## NbSiSe (P4/nmm)
r²SCAN+D3(BJ)-ATM results
electronic DOS in a window of about ±0.4 eV centered on the Fermi energy: 0.383 states/eV per atom

## Zr₃Ta₂Ge₃ (P6₃/mcm), niobium substituting for zirconium (NbZr), 1-in-12 replacement
r²SCAN+rVV10 results
electronic DOS in a window of about ±0.4 eV centered on the Fermi energy: 0.543 states/eV per atom

## RuNbO₄ (P4̄2₁m), fluorine substituting for oxygen (FO) (next to 1 Nb and 2 Ru), 1-in-16 replacement
PBEsol results
electronic DOS in a window of about ±0.4 eV centered on the Fermi energy: 0.334 states/eV per atom

## Ti₃Sn (Pm3̄n), neutral titanium on the tin site (TiSn), calculated in a cell of 32 atoms
PBEsol results
electronic DOS in a window of about ±0.4 eV centered on the Fermi energy: 1.445 states/eV per atom

## Al2C (P63/mmc), Hg substituting for Al, 1 in 36
r²SCAN results
electronic DOS in a window of about ±0.4 eV centered on the Fermi energy: 0.083 states/eV per atom

## SrAu₂ZnGa (I4̄m2), cadmium substituting for gallium (CdGa), 1-in-5 replacement
HSEsol results
electronic DOS in a window of about ±0.4 eV centered on the Fermi energy: 0.396 states/eV per atom

## TaTiCo3Ru3 (Pm)
r²SCAN results
electronic DOS in a window of about ±0.4 eV centered on the Fermi energy: 1.151 states/eV per atom
E_mix (ref. TaTiCo₆ and TaTiRu₆, both Pmm2): 75.67 meV/atom

## Ti₂OF₅ (Imm2), vanadium substituting for titanium, 1-in-8 replacement
HSE06 results
remark: doubtful: the cells may differ in a second way, such as a distortion that only some of them made, so their differences needn't come from the stated change
electronic DOS in a window of about ±0.4 eV centered on the Fermi energy: 0.000 states/eV per atom
max. atomic spin moment ms: 1.622 μB